At the r2SCAN on HSE06 geometries level, Al on Ti's site in tetragonal SrTiO3 [I4/mcm] (charge 0, spin 1/2, about C1 symmetry, nucleus: Al with 6 O at 1.88 to 1.95 Å, part of the defect, 1.92 Å from the atom with the most spin) (remark: this charge is never the stable one; some of the distortion may be the host's own) shows a quadrupole coupling eQVzz/h of ²⁷Al of 2.65 MHz and a net spin on the atom (in its Voronoi cell) of -0.008 electrons.